DFT results

BN in F-43m, nitrogen on the boron site (N_B), charge 0, atom: N with 3 B at 1.46 Å, 2.3 Å from the defect
functional: r2SCAN
ground-state Bader charge of N: -2.19 e
Δq_Bader(N) relative to the pristine bulk: 0.00 e

TaIrSi in Pnma, r2SCAN-optimized geometry with lattice parameters b < a < c
functional: r2SCAN
G/A (ballistic) across (001): 0.135 ×10¹⁵ S/m²
G/A (ballistic) across (100): 0.153 ×10¹⁵ S/m²
G/A (ballistic) across (010): 0.190 ×10¹⁵ S/m²
G/A (ballistic) across (110): 0.178 ×10¹⁵ S/m²
G/A (ballistic) across (101): 0.147 ×10¹⁵ S/m²
G/A (ballistic) across (011): 0.181 ×10¹⁵ S/m²

TiN(001)/a-HfO2/a-SiO2/TiN(001) with 1.7 nm⁻² of excess O, Si atom (bonded to 4 O at 1.59 to 1.65 Å; 4.1 Å into the amorphous SiO2 from the electrode's outer plane) in a stack
functional: r2SCAN ΔSCF
remark: atoms' shifts narrowly missed their lab check; one small model of the interface; the oxide's binding energies are probably too high
BE(Si 2p) from the Fermi level after calibration against a single measured line: 104.01 eV

AlSb, interstitial boron atom (B_i)
functional: r2SCAN+rVV10
remark: the guest may have taken a host atom's site
Bader charge of the B atom in charge state +1: -0.42 e

amorphous InZnO_x (In/Zn = 1/1), Zn atom (bonded to 4 O at 1.97 to 2.02 Å), quenched structure 4, no defects
functional: r2SCAN with semicore states
remark: such values missed their lab check; a learned potential made the glass
electric quadrupole interaction constant C_Q(⁶⁷Zn): 33.0 MHz

AlN in P63mc, Al-site Ga at the (11-20) prism-plane stacking fault, displacement vector 1/2[1-101], charge state 0
functional: PBEsol on r2SCAN geometries
remark: not checked against measurements
segregation energy at the site closest to the fault plane (negative = bound): -0.050 eV

inward diffusion of H at the Co/Si-terminated CoSi2(110) surface, 1.2 H atoms/nm², from its most stable site on the surface to that up to 2.15 Å deep
functional: rev-vdW-DF2
remark: not checked against measurements
overall barrier height excluding zero-point energy: 1.06 eV
zero-point vibrational energy (ZPVE) correction to the barrier height: -0.04 eV
attempt frequency ν_0 (T = 300 °C): 8.5e+12 s⁻¹

amorphous InGaZnO4 with a surface OH density of 6.9 nm⁻², F atom (bonded to Mo; accepting an H bond from O; one of 4 alike) of intact adsorbed MoF6, surface coverage 0.86 nm⁻²
functional: PBEsol ΔSCF on r2SCAN+rVV10 geometries
remark: its lab check passed, but had no case like this; one small patch, and a learned potential made the glass; the surface is metastable, as it has a lower form; at best metastable, as a reacted form is lower; a bond of the surface opens
F 1s binding energy (referenced to the vacuum level of the adsorbate-free surface, calibrated to one measured line): 689.46 eV

amorphous HfO2 with 6.7 OH per nm², reaction OH* + PhPO3H2 → C6H6O3P* + H2O (PhPO3H2 = phenylphosphonic acid), 1.19 nm² cell
functional: r2SCAN+rVV10
remark: not checked against measurements; one patch of a glass that a learned potential made
reaction energy to the adsorbed products, relative to the separated reactants: -2.25 eV
ΔE_r for non-interacting reactants going to non-interacting products, with the surface annealed: -1.06 eV

BBB on the Ru/Si-terminated CsCl-type RuSi(110) surface
functional: RPBE//rev-vdW-DF2
remark: the same calculation in rev-vdW-DF2 missed its lab check; the surface itself rearranges
energy of formation from BH3(g) and H2(g): -0.71 eV

amorphous SiO2 with a surface OH density of 4.1 nm⁻², S atom (in a molecule with no bond to the surface; bonded to H and C; accepting an H bond from O, donating an H bond to O) of intact adsorbed PhSH, surface coverage 0.69 nm⁻²
functional: r2SCAN on r2SCAN+rVV10 geometries
remark: one small patch, and a learned potential made the glass; the surface is metastable, as it has a lower form
Bader charge on S in the ground state: 0.01 e
Q_Bader of S (final state, incl. core-hole charge): -0.05 e
increase in the adsorbate's Bader electron population with the core hole (an overestimate of the charge transfer): 0.11

initially clean Ge(100)-p(2×2) with buckled dimers after adsorption of 9.4 Br atoms per nm², reaction 1/2 Br2(g) → Br(surface), 1.28 nm² surface cell
functional: rev-vdW-DF2//r2SCAN+rVV10
remark: r2SCAN+rVV10 missed its lab check on metals; a rebuilt layer, which a real surface needn't reach
ΔE_r averaged over coverage from 0 to this value: -1.40 eV
interval-averaged reaction energy (coverage from 7.8/nm² to the current coverage): -0.96 eV

layered h-Al0.75Sc0.25N (constrained flat) with 12.5 cat.% Zn and charge-compensating nitrogen vacancies (4.17% of N sites), cell and ions relaxed to zero stress, single Al30Sc12Zn6N46 SQS cell
functional: r2SCAN
remark: not checked against measurements
a: 3.426 Å
lattice constant c: 4.297 Å

the aqueous equilibrium [Ga(H2O)6]³⁺ + C2F3O2⁻ ⇌ [Ga(C2F3O2)(H2O)5]²⁺ + H2O, ligand, in any protonation state: trifluoroacetate
functional: r2SCAN-D4/SMD//B3LYP-D4 with 12 explicit outer waters
remark: the same calculation in ωB97M-V/SMD missed its lab check; the method's mean absolute error on like measurements is 1.9 log units
decadic logarithm of the complexation constant at 25 °C: 2.9

free pair of neutral hydrogen and boron atoms, lowest-energy electronic solution found
functional: scalar-relativistic r2SCAN
E(HOMO) at a distance of 0.25 Å: -6.52 eV
E(HOMO) at a distance of 0.3 Å: -6.33 eV
E(HOMO) at a distance of 0.35 Å: -6.11 eV
E(HOMO) at a distance of 0.4 Å: -5.91 eV
E(HOMO) at a distance of 0.45 Å: -5.76 eV
E(HOMO) at a distance of 0.5 Å: -5.63 eV

decomposition of adsorbed CNH to adsorbed NH and adsorbed atomic carbon on Al/Sc-terminated Al3Sc(111)
functional: rev-vdW-DF2
remark: not checked against measurements; an adsorbed atom has sunk below the surface
energy of reaction with all species adsorbed separately: -1.79 eV

Ru(0001) (clean surface), tetrakis(dimethylamido)hafnium adsorbed on a full inhibitor layer of 2,2,6,6-tetramethyl-3,5-heptanedione (enol) (bound by Hthd → C11H19O2* + ½ H2; 1.9 per nm²), 1.57 nm² supercell
functional: rev-vdW-DF2//r2SCAN+rVV10
remark: not checked against measurements
E_ads of the molecule (negative = bound): -0.56 eV

Nb in Im-3m, under uniaxial tension along [100], all other stress components relaxed
functional: r2SCAN
remark: past the first instability in r2SCAN
length of the most stretched Nb–Nb bond at 20% tensile strain: 3.964 Å

CuAl2 in I4/mcm, off-center Ar_Cu
functional: r2SCAN
remark: a host atom left its site as it relaxed
point-defect relaxation volume from a 192-site supercell calculation: 26.8 Å³
minimum interatomic distance between the defect atom and Al: 2.45 Å
off-centre displacement of the Ar defect atom from its site: 0.93 Å

gas-phase ion-pair formation e⁻ + Ir(Me-amd)2 → Ir(Me-amd)⁺ + Me-amd⁻ + e⁻, Me-amd: N,N'-dimethylacetamidinato
functional: B2GP-PLYP-D3(BJ)//ωB97X-D3(BJ)
remark: not checked against measurements
thermochemical threshold at 0 K: 9.44 eV

w-Al0.75Sc0.25N with Be at 18.8% of the metal sites and charge-balancing vacancies at 6.25% of the N sites, fully relaxed, one Al27Sc12Be9N45 SQS, lowest unconstrained polarization switching pathway found for 48 f.u.
functional: PBEsol
remark: not checked against measurements
polarization switching barrier: 36.0 meV per formula unit

gas-phase ion-pair formation e⁻ + La(OMe)2 → La(OMe)⁺ + OCH3⁻ + e⁻
functional: PBE0-D3(BJ)//ωB97X-D3(BJ)
remark: not checked against measurements
thermochemical threshold at 0 K: 8.40 eV

Zn in place of one Ir atom 4.4 Å below the Al/Ir-terminated IrAl(110) surface
functional: rev-vdW-DF2
Zn height above the topmost atoms of the clean surface: -4.34 Å
distance of Zn from the ideal lattice position: 0.09 Å
d_min(Zn–Al): 2.63 Å
d_min(Zn–Ir): 2.90 Å
net Bader charge of Zn: -0.18 e
maximum relaxation distance of any host atom: 0.07 Å

Mo6 cluster on W(110), minimum-energy surface-parallel geometry
functional: r2SCAN+rVV10
remark: the program warned about an electronic state
minimum Mo-Mo interatomic distance in the cluster: 2.50 Å
closest contact with a surface W atom: 2.52 Å
cluster charge by Bader (QTAIM) partitioning: -0.38 e
cluster-projected net spin moment, Hirshfeld scheme: 1.2 μB
energy to detach the cluster from the support with its shape held frozen (positive if bound): 22.61 eV